DFT results

r2SCAN+rVV10 gives Fr3AuSe2 (R-3c) a volume of 45.1 Å³/atom.